crystal & symmetry & functional & remark & result \\
\hline
Co1 Cu1 & P6̄m2 & DFT (PBEsol) & - & C11 336.7 GPa; C12 185.3 GPa; C13 108.0 GPa; C33 343.1 GPa; C44 54.12 GPa \\
PtCoOSe & R3m & MACE-MPA-0 (machine-learned potential) & doubtful: it relaxed to a cell whose proportions differ from the given one's by over 8% & C11 75.27 GPa; C12 83.76 GPa; C13 52.52 GPa; C33 98.37 GPa; C44 30.19 GPa \\
Hf2ZrSnO8 & I-42m & DFT (PBE) & doubtful: the cell is unstable against strain in DFT & C11 407.9 GPa; C12 138.7 GPa; C13 75.81 GPa; C33 262.6 GPa; C44 14.75 GPa \\
MnCoSn2 & Fm-3m & MACE-MPA-0 (machine-learned potential) & not the ground state & C11 75.64 GPa; C12 59.92 GPa; C44 -2.15 GPa \\
Mo1 S4 Sn1 & P6̄m2 & PBE+D3(BJ) & - & C11 184.4 GPa; C12 57.74 GPa; C13 9.43 GPa; C33 51.01 GPa; C44 -4.76 GPa \\
Ag1 Cu2 Sn1 & P6̄m2 & PET-OMAD-S (machine-learned potential) & - & C11 95.19 GPa; C12 106.6 GPa; C13 74.95 GPa; C33 143.5 GPa; C44 33.37 GPa \\
WAu7 & Im-3m & DFT (PBE) & - & C11 154.7 GPa; C12 162.2 GPa; C44 40.63 GPa; maximum zone-centre phonon frequency ω_max of the modelled cell 142.1 1/cm \\
Ag1 Al3 Cu1 & P3m1 & EAM (force field) & - & C11 55.01 GPa; C12 94.17 GPa; C13 60.58 GPa; C33 120.1 GPa; C44 5.38 GPa \\
HfSiC2 & R3m & DFT (PBE) & - & C11 282.8 GPa; C12 90.19 GPa; C13 94.36 GPa; C33 360.6 GPa; C44 -3.73 GPa \\
La1 O8 Sc1 Ta2 & I4̄ & MACE-MPA-0 (machine-learned potential) & - & C11 190.7 GPa; C12 146.2 GPa; C13 79.81 GPa; C33 165.7 GPa; C44 9.47 GPa \\
Ag1 Cr2 K1 O8 Rb2 & P3̄m1 & MACE-MPA-0 (machine-learned potential) & - & C11 34.06 GPa; C12 29.49 GPa; C13 14.27 GPa; C33 63.58 GPa; C44 2.77 GPa; maximum zone-centre phonon frequency ω_max of the modelled cell 946.4 1/cm \\
Hf1 O8 Ti1 Zr2 & I4̄ & MACE-MPA-0+D3(BJ) (machine-learned potential) & doubtful: the cell is unstable against strain in DFT & C11 393.2 GPa; C12 161.8 GPa; C13 94.23 GPa; C33 299.9 GPa; C44 2.76 GPa \\
ThPTe & P4/nmm & SevenNet-l3i5 (machine-learned potential) & - & C11 106.0 GPa; C12 48.94 GPa; C13 59.36 GPa; C33 110.2 GPa; C44 -0.21 GPa \\
As1 In4 P2 Sb1 & I4̄2m & GFN1-xTB (tight binding) & - & C11 74.69 GPa; C12 52.60 GPa; C13 51.51 GPa; C33 72.70 GPa; C44 0.22 GPa; maximum zone-centre phonon frequency ω_max of the modelled cell 321.6 1/cm \\
Pb1 S3 Si1 & R3c & DFT (PBEsol) & - & C11 51.81 GPa; C12 25.37 GPa; C13 16.89 GPa; C33 19.36 GPa \\
ZrMoN2 & P-6m2 & SevenNet-0 (machine-learned potential) & - & C11 239.0 GPa; C12 278.8 GPa; C13 169.9 GPa; C33 551.0 GPa; C44 30.56 GPa \\
Co1 Fe1 Nb1 Si1 & F4̄3m & DFT (PBEsol) & - & C11 313.6 GPa; C12 200.0 GPa; C44 98.14 GPa; VRH Poisson's ratio 0.351; longitudinal sound velocity v_l (polycrystalline) 6.555 km s⁻¹; speed of sound (shear waves, polycrystal) 3.143 km s⁻¹ \\
Ca1 La1 & Pm3̄m & PET-OMAD-S (machine-learned potential) & - & C11 21.38 GPa; C12 21.81 GPa; C44 17.08 GPa \\
Ag1 Ge2 In1 O6 & R3̄ & DFT (PBEsol) & - & C11 266.5 GPa; C12 90.83 GPa; C13 30.36 GPa; C33 93.58 GPa; C44 -0.58 GPa \\
A15 Nb₃Pb & - & PET-OMat-S (machine-learned potential) & doubtful: the cell is unstable against strain in DFT & C11 168.4 GPa; C12 114.8 GPa; C44 -1.60 GPa \\